Computed values

Calculations on a sheet of CdGeSe3 (R3m) (3 layers) with PBE yield a DOS near EF (about ±0.2 eV) of 0.607 states/eV per atom.